Crystal; System; Method; Remark; d(Mo–Br) of the reacting pair at the TS [Å]; d(Mo–N) of the reacting pair at the TS [Å]; d(Br–Ti) of the reacting pair at the TS [Å]
bare TiN(100); "reaction MoO2Br2 → MoO2Br* + Br* at a full inhibitor layer of bis(dimethylamino)dimethylsilane (bound by SiMe2(NMe2)2 → SiC4H12N* + C2H6N*; 1.1 per nm²), less one molecule per cell,, 1.78 nm² cell"; r2SCAN+rVV10; its electronic state is in doubt; 4.00; 2.06; 2.78